Simulation summary

(102)-oriented Y8Pt8O27 surface (space group P-4m2) by r²SCAN => specific surface energy 1.41 J/m2